DFT results

With r2SCAN, we obtain for a (001)-oriented surface of Cu2InGaSe4 (space group I-42m, no. 121) (a half layer of Cu termination above 2 Se) a mean in-plane tensile surface stress of 0.1 N/m.
Calculations on the (110) surface of Ag2GeO3 (space group Cmc21) (ending in Ag over O) with r2SCAN yield a mean in-plane tensile surface stress of -0.5 N/m.
Calculations on the (10-11) surface of YMgCu2 (space group P63/mmc) (ending in half a plane of Mg over Y) with r2SCAN yield a mean in-plane tensile surface stress of 1.0 N/m.
Calculations on the (0001) surface of Ba2La2CoTe2O12 (space group R-3) (ending in Ba over 3 O) with r²SCAN+U yield a mean in-plane tensile surface stress of 0.2 N/m.
Calculations on a (10-14)-oriented surface of Y2AuAl6Si4 (space group R-3m, no. 166) (Si termination above YAl2) with r2SCAN yield a mean in-plane tensile surface stress of 1.4 N/m.
With r2SCAN, we obtain for a (001)-oriented surface of BaPdF4 (space group I4/mcm, no. 140) (a half layer of Pd termination above 2 F) a mean in-plane tensile surface stress of -0.7 N/m.
With r2SCAN, we obtain for a (11-20)-oriented surface of LiSr3RuO6 (space group R-3c, no. 167) (2 Sr termination above 2 O) a mean in-plane tensile surface stress of 1.0 N/m.
With r2SCAN, we obtain for a (100)-oriented surface of ZrPdSb (space group Pnma, no. 62) (Zr termination above Pd) a mean in-plane tensile surface stress of -1.8 N/m.
Calculations on the (111) surface of YB6 (space group Pm-3m) (ending in 3 B over Y) with r2SCAN yield a mean in-plane tensile surface stress of 0.8 N/m.
With r²SCAN+U, we obtain for a (110)-oriented surface of CoNb2O6 (space group Pbcn, no. 60) (O termination above O and CoNb) a mean in-plane tensile surface stress of -0.7 N/m.
With r2SCAN, we obtain for a (100)-oriented surface of WSb2O6 (space group P-1, no. 2) (O termination above Sb) a mean in-plane tensile surface stress of 0.4 N/m.
Calculations on a (010)-oriented surface of Ba2FeSbS5 (space group Pnma, no. 62) (Ba termination above S) with r²SCAN+rVV10 yield a mean in-plane tensile surface stress of 0.0 N/m.
Calculations on a (101)-oriented surface of chalcopyrite ZnGeN2 (a half layer of N termination above Zn) with r2SCAN yield a mean in-plane tensile surface stress of 1.0 N/m.
With r2SCAN, we obtain for a (100)-oriented surface of Ru6AlSi5 (space group Immm, no. 71) (Ru6AlSi5 termination above Ru6AlSi5) a mean in-plane tensile surface stress of 4.2 N/m.
Calculations on a (102)-oriented surface of CeNiGa6 (space group P4/mmm, no. 123) (Ga termination above 2 Ga) with r2SCAN yield a mean in-plane tensile surface stress of 1.2 N/m.
With r²SCAN+rVV10, we obtain for a (10-10)-oriented surface of LiBaSb (space group P63/mmc, no. 194) (a half layer of Ba termination above LiSb) a mean in-plane tensile surface stress of 0.8 N/m.
Calculations on a (010)-oriented surface of K2TeOF4 (space group Cmcm, no. 63) (K termination above TeF4) with r2SCAN yield a mean in-plane tensile surface stress of 0.0 N/m.
With r2SCAN, we obtain for a (10-1)-oriented surface of Zr2CoP (space group P21/m, no. 11) (2 Zr termination above CoP) a mean in-plane tensile surface stress of 1.8 N/m.
With r2SCAN, we obtain for a (110)-oriented surface of CuInS2 (space group Pna21, no. 33) (CuS termination above S) a mean in-plane tensile surface stress of -0.4 N/m.
With r2SCAN, we obtain for a (10-10)-oriented surface of Ba6NiPd (space group P-31c, no. 163) (Ba4Pd termination above Ba4Ni2) a mean in-plane tensile surface stress of 0.1 N/m.
With r2SCAN, we obtain for a (112)-oriented surface of Sr2Pt3ZnGe4 (space group P-4m2, no. 115) (PtGe termination above Sr2PtZnGe2) a mean in-plane tensile surface stress of 1.0 N/m.
With r2SCAN, we obtain for a (10-11)-oriented surface of Sc4Pd2CuGa (space group R-3m, no. 166) (a half layer of Cu termination above Sc) a mean in-plane tensile surface stress of 1.0 N/m.
With r2SCAN, we obtain for the (001) surface of Zr4CuP (space group P4/mcc) (ending in half a plane of CuP over 4 Zr) a mean in-plane tensile surface stress of 1.3 N/m.
Calculations on a (110)-oriented surface of CaBi2 (space group Cmcm, no. 63) (Ca termination above Bi) with r²SCAN+rVV10 yield a mean in-plane tensile surface stress of 0.5 N/m.